H interstitial defect in a low-density amorphous InGaZnO$_4$ network (4.75 g cm⁻³), 168-atom sample no. 7 by r²SCAN (remark: a learned potential made the glass; the activation energy is too high, to judge by measurements) → migration energy for long-range transport measured from the global-minimum site, charge state +1 1.24 eV
H interstitial in an amorphous In-Ga mixed oxide (In:Ga = 1:5 by moles of metal), 180-atom sample no. 2 by HISS (remark: a learned potential made the glass; the activation energy is too high, to judge by measurements) → migration energy for long-range transport measured from the global-minimum site, charge state +1 1.20 eV
H interstitial in amorphous In-Sn-Zn-O (In:Sn:Zn = 4:1:1), 150-atom sample no. 2 by DD-PBE0 (remark: a learned potential made the glass; the activation energy is too high, to judge by measurements on In-Ga-Zn oxides) → migration energy for long-range transport measured from the global-minimum site, charge state +1 1.18 eV
O vacancy in amorphous In–Ga–Zn–O with a cation ratio In:Ga:Zn of 2:1:2, 161-atom sample no. 7 by HISS (remark: a learned potential made the glass; not checked against measurements) → migration energy for long-range transport measured from the global-minimum site, charge state +2 1.79 eV
interstitial H in amorphous In-Mg oxide (In:Mg = 5:1), 145-atom sample no. 3 by DD-PBE0 (remark: a learned potential made the glass; the activation energy is too high, to judge by measurements on In-Ga-Zn oxides) → migration energy for long-range transport measured from the global-minimum site, charge state +1 1.40 eV
H interstitial in an amorphous Sn-Zn mixed oxide (Sn:Zn = 1:1 by moles of metal), 155-atom sample no. 2 by HSE06 (remark: a learned potential made the glass; the activation energy is too high, to judge by measurements on In-Ga-Zn oxides) → migration energy for long-range transport measured from the global-minimum site, charge state +1 1.19 eV
interstitial H in amorphous In-W oxide (In:W = 14:1), 156-atom sample no. 2 by DD-PBE0 (remark: a learned potential made the glass; the activation energy is too high, to judge by measurements on In-Ga-Zn oxides) → migration energy for long-range transport measured from the global-minimum site, charge state +1 1.06 eV
H interstitial in amorphous In-Ga-Sn-O (In:Ga:Sn = 4:1:1), 155-atom sample no. 4 by HSE06 (remark: a learned potential made the glass; the activation energy is too high, to judge by measurements on In-Ga-Zn oxides) → migration energy for long-range transport measured from the global-minimum site, charge state +1 1.61 eV